DFT results

At the PBEsol+DMFT level, the (001) facet of orthorhombic TaTi<sub>2</sub>Si<sub>6</sub> (C222, no. 21) (6.5 Å film) shows a maximum PM-phase persistent d-shell moment of 0.255 Bohr magnetons, a max. d-shell μ<sub>inst</sub> of 1.658 Bohr magnetons and an effective mass enhancement of 1.125.
At the DFT (r2SCAN) level, the (110) surface of WPt5Cu4 (P4/mmm) (3.9 Å film) shows a surface energy per unit area of 2.19 J m-2.